Calculated properties

[HSE06] Cu2Au4Ba3(110) [C2/m], thickness t = 8.5 Å: E_vac − E_F = 2.7 eV
[r²SCAN+SOC] ZnRh2Sr3 [R-3c], Ca_Sr, sublattice concentration 1/12: mean density of states in a window of roughly ±0.4 eV centred on E_F = 0.435 states/eV per atom